TaVMo2O11 [R3m], free-standing 2D crystal, 2-layer-thick film by SevenNet-0+D3(BJ) (machine-learned potential) => cleavage energy 0.47 J/m2
HfZr4Se10 [C2/m], free-standing 2D crystal, 2-layer-thick film by HSE06+D3 => cleavage energy 0.26 J/m2